compound  case  theory  remark  result
attack of the F⁻ ion on Si(SiH$_{3}$)$_{3}$–Br (a cluster mimicking halogen-etched silicon) with Si–Br bond cleavage under aqueous conditions  1 M etchant, no further explicit water, direct path not via an adduct  ωB97M-V/SMD//B3LYP-D4  this method missed its lab check; with so few waters the separated reactants lie too high, so the etchant seems too reactive  reactant-complex free energy at 25 °C, referenced to the free reactants 16.4 kJ mol⁻¹; free energy of the product complex with respect to the isolated reactants at 25 °C -120.4 kJ mol⁻¹
the aqueous cleavage of the Hf-O bond of Hf(OH)3-OHf(OH)3 (a cluster model of HfO2) by H3PO4  3 further explicit waters, etchant at 1 mol/L, a path on which the metal first binds the new group  PBE0-D3(BJ)/SMD//B3LYP-D4  this method missed its lab check; includes the metal's uptake of water; the metal may hold too few waters; forms with a further bridge, which can be much lower, were left out  reactant-complex free energy at 25 °C, referenced to the free reactants -93.1 kJ mol⁻¹; free energy of the Hf–O bond-forming transition state TS1 relative to the isolated reactants at 25 °C -80.1 kJ mol⁻¹; ΔG(separated reactants → intermediate) at 25 °C, with the bond still intact and a new ligand other than water on the metal -125.8 kJ mol⁻¹; Gibbs free energy of TS2 (Hf–O bond cleavage) relative to the separated reactants at 25 °C -90.5 kJ mol⁻¹; free energy of the product complex with respect to the isolated reactants at 25 °C -95.6 kJ mol⁻¹
rupture of the Si–N linkage of Si(NH$_{2}$)$_{2}$(OH)–NH$_{2}$ (a molecular model of silicon nitride) by H$_{3}$PO$_{4}$ and H$_{3}$O⁺ acting together in water  3 extra explicit H2O, [preassociated etchant] = 1 M, associative mechanism  ωB97M-V/SMD//B3LYP-D4  this method missed its lab check  reactant-complex free energy at 25 °C, referenced to the free reactants -36.3 kJ mol⁻¹; free-energy difference at 25 °C (first intermediate, an adduct, minus separated reactants) -105.0 kJ mol⁻¹; relative Gibbs energy of TS2 (hydrogen transfer, 25 °C, separated reactants as zero) -87.7 kJ mol⁻¹; second-intermediate free energy referenced to the free reactants (adduct, 25 °C) -100.5 kJ mol⁻¹; TS3 free energy referenced to the free reactants (Si-O bond making, 25 °C) -72.4 kJ mol⁻¹; Gibbs energy of the third reaction intermediate (adduct) minus the summed Gibbs energies of the individual reactants at 25 °C -120.5 kJ mol⁻¹
the aqueous cleavage of the Zn-Se bond of Zn(OH)(H2O)2-SeH (a cluster model of ZnSe) by H3PO4  3 further explicit waters, etchant at 1 mol/L, a path on which the metal first binds the new group  ωB97M-V/C-PCM//B3LYP-D4  this method missed its lab check; includes the metal's uptake of water; the metal may hold too few waters  reactant-complex free energy at 25 °C, referenced to the free reactants -50.5 kJ mol⁻¹; free energy of the Zn–O bond-forming transition state TS1 relative to the isolated reactants at 25 °C -40.5 kJ mol⁻¹; ΔG(separated reactants → intermediate) at 25 °C, with the bond still intact and a new ligand other than water on the metal -63.6 kJ mol⁻¹; Gibbs free energy of TS2 (Zn–Se bond cleavage) relative to the separated reactants at 25 °C -16.9 kJ mol⁻¹; free energy of the product complex with respect to the isolated reactants at 25 °C -31.0 kJ mol⁻¹
aq. H$_{2}$O$_{2}$ oxidation of SiH$_{2}$(GeH$_{3}$)-GeH$_{3}$ (Si-Ge bond, SiGe cluster model)  no additional explicit waters, 1 M etchant, concerted oxidation  LC-ωPBE-D3(BJ)/SMD//B3LYP-D4  this method missed its lab check  reactant-complex free energy at 25 °C, referenced to the free reactants 26.0 kJ mol⁻¹; ΔG$_{TS}$ vs. isolated reactants (Si–O + Ge–O formation, Si–Ge + O–O scission, T = 25 °C) 179.6 kJ mol⁻¹; free energy of the product complex with respect to the isolated reactants at 25 °C -401.8 kJ mol⁻¹
aqueous cleavage of the Si-O bond of Si(OH)3-OAs(OH)2 (a cluster model of arsenic-doped oxide) by HF with HCl  3 extra explicit H2O, [preassociated etchant] = 1 M, associative mechanism  ωB97M-V/C-PCM//B3LYP-D4  this method missed its lab check  reactant-complex free energy at 25 °C, referenced to the free reactants 15.8 kJ mol⁻¹; ΔG‡(TS1) vs. separated reactants (Si–F formation + H transfer, 25 °C) 40.2 kJ mol⁻¹; free-energy difference at 25 °C (first intermediate, an adduct, minus separated reactants) 13.8 kJ mol⁻¹; second-intermediate free energy referenced to the free reactants (adduct, 25 °C) 28.8 kJ mol⁻¹; Gibbs energy of the third reaction intermediate (adduct) minus the summed Gibbs energies of the individual reactants at 25 °C 10.2 kJ mol⁻¹; ΔG$_{TS4}$ relative to the sum of the isolated reactants (Si-O scission, T = 25 °C) 19.1 kJ mol⁻¹
the aqueous oxidation of the Si-Si bond of SiH2F-SiH3 (a cluster model of silicon) by H2O2 with HF  3 further explicit waters, etchant at 1 mol/L, its parts already together, one-step oxidation  r2SCAN-D4/SMD//B3LYP-D4  this method missed its lab check  reactant-complex free energy at 25 °C, referenced to the free reactants 22.7 kJ mol⁻¹; transition-state Gibbs free energy relative to separated reactants, formation of 3 Si-O bonds with Si-Si and O-O cleavage and 4 H transfers at 25 °C 39.4 kJ mol⁻¹; free energy of the product complex with respect to the isolated reactants at 25 °C -515.7 kJ mol⁻¹
reaction of the H$_{2}$F$_{3}$⁻ anion with Si(CH$_{3}$)(OH)$_{2}$–NHSiH$_{3}$ (model compound for SiCN) that cleaves the Si–N linkage in water  3 additional explicit water molecules, 1 M etchant, associative mechanism  LC-ωPBE-D3(BJ)/SMD//B3LYP-D4  this method missed its lab check  reactant-complex free energy at 25 °C, referenced to the free reactants 19.7 kJ mol⁻¹; free energy of the Si–F bond-forming transition state TS1 relative to the isolated reactants at 25 °C 59.1 kJ mol⁻¹; Gibbs free energy of the intermediate (adduct) relative to the separated reactants at 25 °C 10.3 kJ mol⁻¹; free energy of the product complex with respect to the isolated reactants at 25 °C -23.4 kJ mol⁻¹
H$_{3}$PO$_{4}$ cleavage of the Si-O bond in Si(C$_{6}$H$_{5}$)(OH)$_{2}$-OSiH$_{3}$, a cluster model of a low-k film or silane monolayer, in aqueous solution  3 additional explicit water molecules, 1 M etchant, associative mechanism  ωB97M-V/SMD//B3LYP-D4  this method missed its lab check  reactant-complex free energy at 25 °C, referenced to the free reactants 15.7 kJ mol⁻¹; free-energy difference at 25 °C (first intermediate, an adduct, minus separated reactants) 53.6 kJ mol⁻¹; relative Gibbs energy of TS2 (hydrogen transfer, 25 °C, separated reactants as zero) 65.9 kJ mol⁻¹; second-intermediate free energy referenced to the free reactants (adduct, 25 °C) 58.8 kJ mol⁻¹; TS3 free energy vs. free reactants (Si-O bond rupture, 25 °C) 63.8 kJ mol⁻¹; free energy of the product complex with respect to the isolated reactants at 25 °C 21.3 kJ mol⁻¹
water-mediated scission of the Si-Si σ bond in SiH$_{3}$-SiH$_{3}$ in the aqueous phase (silicon cluster model)  in neat water with 6 additional explicit waters, associative route  DLPNO-CCSD(T)/CBS//B3LYP-D4 plus ωB97M-V/SMD solvation  this method missed its lab check  reactant-complex free energy at 25 °C, referenced to the free reactants 26.5 kJ mol⁻¹; Gibbs activation energy ΔG‡ of TS1 measured from the separate reactants (2 H transfers with formation of the Si-O bond, 25 °C) 129.3 kJ mol⁻¹; free-energy difference at 25 °C (first intermediate, an adduct, minus separated reactants) 121.6 kJ mol⁻¹; ΔG(TS2, Si–Si cleavage) vs. separated reactants at 25 °C 136.1 kJ mol⁻¹; Gibbs free energy change at 25 °C from the separated reactants to the second intermediate, with the bond broken and a new group bonded to the central atom 117.1 kJ mol⁻¹; Gibbs free energy change at 25 °C from the isolated reactants to the third transition state (transfer of hydrogen) 117.7 kJ mol⁻¹
aqueous-phase hydrolysis of the Mo-O linkage by H$_{3}$O⁺ in the MoO$_{2}$(OH)-OMoO$_{2}$OH cluster representing MoO$_{3}$  1 additional explicit water molecule(s), etchant 1 mol/L, hydrolysis pathway  ωB97M-V/C-PCM//B3LYP-D4  this method missed its lab check; includes the metal's uptake of water; the metal may hold too few waters; with so few waters the separated reactants lie too high, so the etchant seems too reactive; forms with a further bridge, which can be much lower, were left out  reactant-complex free energy at 25 °C, referenced to the free reactants 9.7 kJ mol⁻¹; free energy of the product complex with respect to the isolated reactants at 25 °C 72.1 kJ mol⁻¹
Si-Si cleavage step of SiGe etching by aqueous HF (modeled with the Si(OH)$_{3}$-Si(SiH$_{3}$)$_{2}$GeH$_{3}$ cluster)  3 additional explicit water molecules, 1 M etchant, associative mechanism  PBE0-D3(BJ)/SMD//B3LYP-D4  this method missed its lab check  reactant-complex free energy at 25 °C, referenced to the free reactants 13.1 kJ mol⁻¹; free energy of the Si–F bond-forming transition state TS1 relative to the isolated reactants at 25 °C 50.6 kJ mol⁻¹; free-energy difference at 25 °C (first intermediate, an adduct, minus separated reactants) 36.7 kJ mol⁻¹; ΔG(TS2, Si–Si cleavage) vs. separated reactants at 25 °C 49.3 kJ mol⁻¹; Gibbs free energy change at 25 °C from the separated reactants to the second intermediate, with the bond broken and a new group bonded to the central atom 30.6 kJ mol⁻¹; free energy of the product complex with respect to the isolated reactants at 25 °C -82.0 kJ mol⁻¹
the aqueous cleavage of the Si-O bond of Si-OH at a corner of the cage Si4O6, whose other corners bear H (a cluster model of SiO2) by OH⁻  3 further explicit waters, etchant at 1 mol/L, associative path  r2SCAN-D4/SMD//B3LYP-D4  this method missed its lab check  reactant-complex free energy at 25 °C, referenced to the free reactants -36.8 kJ mol⁻¹; Gibbs activation energy ΔG‡ of TS1 measured from the separate reactants (2 H transfers with formation of the Si-O bond, 25 °C) 22.6 kJ mol⁻¹; free-energy difference at 25 °C (first intermediate, an adduct, minus separated reactants) -26.4 kJ mol⁻¹; TS2 free energy at 25 °C referenced to infinitely separated reactants (Si-O bond forming, 2 H transfers) 12.3 kJ mol⁻¹; second-intermediate free energy referenced to the free reactants (adduct, 25 °C) -9.0 kJ mol⁻¹; TS3 free energy vs. free reactants (Si-O bond rupture, 25 °C) -6.1 kJ mol⁻¹
Si-H bond of SiH$_{2}$(SiH$_{3}$)-H, a model cluster for silicon, oxidized by aqueous H$_{2}$O$_{2}$ in the presence of F⁻  3 additional explicit water molecules, 1 M preassociated etchant, stepwise oxidation  r2SCAN-D4/SMD//B3LYP-D4  this method missed its lab check  reactant-complex free energy at 25 °C, referenced to the free reactants 25.2 kJ mol⁻¹; free energy of the Si–F bond-forming transition state TS1 relative to the isolated reactants at 25 °C 61.6 kJ mol⁻¹; Gibbs free energy of the intermediate (adduct) relative to the separated reactants at 25 °C 56.1 kJ mol⁻¹; free energy of the second transition state (H–O bond forming, Si–H and O–O bonds breaking, hydrogen transfer) with respect to the isolated reactants at 25 °C 81.3 kJ mol⁻¹; free energy of the product complex with respect to the isolated reactants at 25 °C -391.0 kJ mol⁻¹
the aqueous cleavage of the Si-O bond of SiF3-OAl(OH)3⁻ (a cluster model of a silicate of Al) by HF with H3O⁺  3 further explicit waters, etchant at 1 mol/L, its parts already together, associative path  PBE0-D3(BJ)/SMD//B3LYP-D4  this method missed its lab check; includes the metal's uptake of water; the metal may hold too few waters; forms with a further bridge, which can be much lower, were left out  reactant-complex free energy at 25 °C, referenced to the free reactants -32.2 kJ mol⁻¹; free energy of the Si–F bond-forming transition state TS1 relative to the isolated reactants at 25 °C -11.1 kJ mol⁻¹; free-energy difference at 25 °C (first intermediate, an adduct, minus separated reactants) -35.2 kJ mol⁻¹; relative Gibbs energy of TS2 (hydrogen transfer, 25 °C, separated reactants as zero) -27.0 kJ mol⁻¹; second-intermediate free energy referenced to the free reactants (adduct, 25 °C) -32.1 kJ mol⁻¹; TS3 free energy referenced to the free reactants (Si-O bond making, 25 °C) -6.9 kJ mol⁻¹
reaction of the H$_{2}$F$_{3}$⁻ anion with Si(OSiH$_{3}$)$_{3}$–OH (model compound for SiO$_{2}$) that cleaves the Si–O linkage in water  3 additional explicit water molecules, 1 M etchant, associative mechanism  ωB97M-V/SMD//B3LYP-D4  this method missed its lab check  reactant-complex free energy at 25 °C, referenced to the free reactants 25.2 kJ mol⁻¹
F⁻ attack on a Ge(OGeH$_{3}$)$_{2}$(OH)-OGeH$_{3}$ cluster representing GeO$_{2}$ with Ge–O bond rupture in aqueous medium  3 additional explicit water molecules, 1 M etchant, associative mechanism  r2SCAN-D4/SMD//B3LYP-D4  this method missed its lab check  reactant-complex free energy at 25 °C, referenced to the free reactants 15.9 kJ mol⁻¹; free energy of the Ge–F bond-forming transition state TS1 relative to the isolated reactants at 25 °C 27.8 kJ mol⁻¹; free-energy difference at 25 °C (first intermediate, an adduct, minus separated reactants) 8.6 kJ mol⁻¹; relative Gibbs energy of TS2 (2 H transfers, 25 °C, separated reactants = 0) 55.3 kJ mol⁻¹; second-intermediate free energy referenced to the free reactants (adduct, 25 °C) 62.7 kJ mol⁻¹; Gibbs energy of the third reaction intermediate (adduct) minus the summed Gibbs energies of the individual reactants at 25 °C 62.9 kJ mol⁻¹
Si–H bond-breaking reaction of the model silicon cluster Si(SiH$_{3}$)$_{3}$-H with water in the aqueous phase  1 additional explicit water molecule(s), neat water, direct mechanism without adduct  ωB97M-V/SMD//B3LYP-D4  this method missed its lab check  reactant-complex free energy at 25 °C, referenced to the free reactants 20.7 kJ mol⁻¹; ΔG‡ vs. separated reactants (Si–O formation, Si–H cleavage, 2 H transfers, 25 °C) 175.2 kJ mol⁻¹; free energy of the product complex with respect to the isolated reactants at 25 °C -18.7 kJ mol⁻¹
oxidation by H$_{2}$O$_{2}$ in the presence of F⁻ in water of the Si-C bond of SiF$_{3}$-CH$_{2}$SiH$_{3}$, a molecular model of SiC or SiCO  3 additional explicit water molecules, 1 M preassociated etchant, stepwise oxidation  ωB97M-V/SMD//B3LYP-D4  this method missed its lab check  reactant-complex free energy at 25 °C, referenced to the free reactants 25.3 kJ mol⁻¹; free-energy difference at 25 °C (first intermediate, an adduct, minus separated reactants) -20.6 kJ mol⁻¹; second-intermediate free energy referenced to the free reactants (adduct, 25 °C) 46.2 kJ mol⁻¹; free energy of the product complex with respect to the isolated reactants at 25 °C -328.1 kJ mol⁻¹
aq. H$_{2}$O$_{2}$ oxidation of Si(GeH$_{3}$)(OH)$_{2}$-GeH$_{3}$ (Si-Ge bond, SiGe cluster model)  no additional explicit waters, 1 M etchant, concerted oxidation  r2SCAN-D4/SMD//B3LYP-D4  this method missed its lab check  reactant-complex free energy at 25 °C, referenced to the free reactants 20.3 kJ mol⁻¹; transition-state Gibbs free energy relative to separated reactants, Si-O and Ge-O formation, Si-Ge and O-O cleavage and H transfer at 25 °C 69.2 kJ mol⁻¹; free energy of the product complex with respect to the isolated reactants at 25 °C -455.6 kJ mol⁻¹
H$_{3}$PO$_{4}$-mediated Si–O bond scission in the SiO$_{2}$ model cluster Si(OH)$_{3}$-OSiH$_{3}$ in water  3 additional explicit water molecules, 1 M etchant, associative mechanism  DLPNO-CCSD(T)/CBS//B3LYP-D4 plus ωB97M-V/SMD solvation  this method missed its lab check  reactant-complex free energy at 25 °C, referenced to the free reactants 20.1 kJ mol⁻¹
HF-induced Si–H bond breaking in the silicon model cluster SiH(SiH$_{3}$)$_{2}$–H in water  microsolvated with 1 extra H2O, 1 mol·L⁻¹ etchant, adduct-free direct route  LC-ωPBE-D3(BJ)/SMD//B3LYP-D4  this method missed its lab check  reactant-complex free energy at 25 °C, referenced to the free reactants 27.3 kJ mol⁻¹; relative Gibbs free energy of the TS for Si–F formation, Si–H cleavage and H transfer at 25 °C (separated reactants = 0) 153.9 kJ mol⁻¹; free energy of the product complex with respect to the isolated reactants at 25 °C -27.8 kJ mol⁻¹
aqueous cleavage of the Si-Si bond of SiH(OSiH3)(SiH3)-SiH3 (a cluster model of silicon's native oxide) by water (helped by NH3)  3 additional explicit water molecules, 1 M etchant, associative mechanism  ωB97M-V/SMD//B3LYP-D4  this method missed its lab check  reactant-complex free energy at 25 °C, referenced to the free reactants 34.3 kJ mol⁻¹; ΔG‡(TS1) vs. separated reactants (Si–O formation + H transfer, 25 °C) 44.3 kJ mol⁻¹; free-energy difference at 25 °C (first intermediate, an adduct, minus separated reactants) 40.7 kJ mol⁻¹; ΔG(TS2, Si–Si cleavage) vs. separated reactants at 25 °C 51.9 kJ mol⁻¹; Gibbs free energy change at 25 °C from the separated reactants to the second intermediate, with the bond broken and a new group bonded to the central atom 39.6 kJ mol⁻¹; Gibbs free energy change at 25 °C from the isolated reactants to the third transition state (transfer of hydrogen) 42.9 kJ mol⁻¹
cleavage of the Si-O bond of Si(CH$_{3}$)$_{2}$-O by HF in aqueous solution, ring Si(CH$_{3}$)$_{2}$O(SiH$_{2}$O) (cluster model of a low-k organosilicate)  3 additional explicit water molecules, 1 M etchant, associative mechanism  PBE0-D3(BJ)/SMD//B3LYP-D4  this method missed its lab check  reactant-complex free energy at 25 °C, referenced to the free reactants 23.0 kJ mol⁻¹; free energy of the product complex with respect to the isolated reactants at 25 °C -88.9 kJ mol⁻¹